Formula  Space group  Case  Method  Remark  Result
monoclinic HfO2  P21/c, #14  carbon–magnesium complex (C_{O}–Mg_{Hf})  r²SCAN  -  pair binding energy for C_{O}[4+] + Mg_{Hf}[2−] → (C_{O}-Mg_{Hf})[2+] (isolated defects minus complex) 3.35 eV; pair binding energy for C_{O}[3+] + Mg_{Hf}[2−] → (C_{O}-Mg_{Hf})[+] (isolated defects minus complex) 2.49 eV; pair binding energy for C_{O}[2+] + Mg_{Hf}[2−] → (C_{O}-Mg_{Hf})[0] (isolated defects minus complex) 2.01 eV; pair binding energy for C_{O}[0] + Mg_{Hf}[2−] → (C_{O}-Mg_{Hf})[2−] (isolated defects minus complex) 0.41 eV; pair binding energy for C_{O}[2−] + Mg_{Hf}[2−] → (C_{O}-Mg_{Hf})[4−] (isolated defects minus complex) -1.48 eV
ZnIrF6  R-3  (10-11) surface, ending in half a plane of Zn over F, from the bulk band edges  r²SCAN  -  electron affinity χ 6.99 eV
Sr3MnN3  P63/m  (10-11) surface, ending in Sr over SrN  r²SCAN  -  local magnetic moment of the topmost Mn atoms 0.82 Bohr magnetons
cristobalite-type BAsO4  I-4  Mo on As's site  HSE06  -  transition level ε(0/+) measured from the VBM 3.71 eV; transition level ε(0/+) measured down from the CBM 3.15 eV; transition level ε(−/0) measured from the VBM 5.02 eV; transition level ε(−/0) measured down from the CBM 1.84 eV; transition level ε(2−/−) measured from the VBM 5.47 eV; transition level ε(2−/−) measured down from the CBM 1.39 eV
MgZn4O5  P3m1  (10-10) surface, ending in Mg2Zn3O5 over Zn5O5, from the bulk band edges  r²SCAN  -  IP 5.61 eV
CaTi2O5  Pbam, #55  titanium interstitial (Ti_{i})  r²SCAN with HSE06 band edges  further charges may be stable  transition level ε(3+/4+) measured from the VBM 2.82 eV; transition level ε(3+/4+) measured down from the CBM 1.48 eV; transition level ε(2+/3+) measured from the VBM 3.22 eV; transition level ε(2+/3+) measured down from the CBM 1.07 eV
Cu2O  Pn-3m  Cl on O's site next to Mg on Cu's site  r²SCAN  Cl_O–Mg_Cu can rearrange into a lower defect  pair binding energy for Cl_{O}[+] + Mg_{Cu}[+] → (Cl_{O}-Mg_{Cu})[2+] (isolated defects minus complex) -0.02 eV; pair binding energy for Cl_{O}[0] + Mg_{Cu}[+] → (Cl_{O}-Mg_{Cu})[+] (isolated defects minus complex) 0.47 eV
Hg2CdSe3  Cc  Hg vacancy, site 4a at 0.0 0.08 0.0  r²SCAN+rVV10 with HSE06 band edges  further charges may be stable  transition level ε(0/2+) measured from the VBM 0.14 eV; transition level ε(0/2+) measured down from the CBM 0.23 eV; transition level ε(2−/0) measured from the VBM 0.27 eV; transition level ε(2−/0) measured down from the CBM 0.11 eV
Li3HoSb2  P-3m1, #164  vacancy on the antimony sublattice (V_{Sb}), Δμ at the growth limit of lowest defect ΔHf  r²SCAN with HSE06 band edges  further charges may be stable  ΔEf(q = +2) with the Fermi energy at the VBM 1.36 eV; ΔEf(q = +1) with the Fermi energy at the VBM 0.76 eV; ΔEf(q = 0) with the Fermi energy at the VBM 0.89 eV
YB2C2  P4/mbm  (100) surface, ending in Y over B  r²SCAN  -  WF 2.72 eV
Ba2MgGa3Al4  P-4m2, #115  (001) surface, terminated by half a layer of Ba, with Ga beneath  r²SCAN  -  WF 2.03 eV
hexagonal ZrRuP  -  (10-10) surface, Zr-terminated, with P beneath  r²SCAN  -  surface formation energy 2.41 J m-2